{"formula": "Mg2CuScS4", "sg": "Pmm2", "xc": "r2SCAN-L", "calculated electronic band gap [eV]": 0.72}
{"formula": "Ti2Co3Al2", "sg": "R3m", "xc": "r²SCAN", "remark": "doubtful: two programs disagree under PBEsol", "net magnetic moment μ [μ_B/atom]": 0.56}
{"formula": "La3Au3Al4Ga2", "sg": "Cm", "case": "applied [001]–[010] shear of +5.4%", "xc": "r²SCAN", "N(E) within ~0.4 eV of EF [states/eV per atom]": 0.477, "strain energy [meV atom⁻¹]": 5.160, "tangential stress [GPa]": 1.424}
{"formula": "SrEu4Mg", "sg": "P4/mmm", "xc": "GGA-PBEsol", "wavenumber of the lowest-lying optical phonon at the Brillouin zone centre (negative if imaginary) [cm^-1]": 39.31}
{"formula": "Lu2Cu2SrPbS6", "sg": "Amm2", "xc": "MACE-MPA-0 (machine-learned potential)", "E_form [eV/atom]": -1.40}
{"formula": "Fe5CoPd2Ni2", "sg": "P4/mmm", "case": "(001) plane strained biaxially by -1%", "xc": "HSE", "remark": "doubtful: it relaxed to a cell whose proportions differ from the given one's by over 8%", "calculated electronic band gap [eV]": 0.00}
{"formula": "Sc4TiCd5", "sg": "P4/mmm", "xc": "r²SCAN", "net magnetic moment μ [μ_B/atom]": 0.16}
{"formula": "Cd2CrAl3O8", "sg": "R-3m", "case": "applied [11-20]–[0001] shear of +3.38%", "xc": "HSE", "⟨dNN⟩ [Å]": 1.959, "minimum distance from Cr to its nearest neighbors [Å]": 2.001, "distance from chromium to the furthest atom in its first coordination sphere [Å]": 2.025}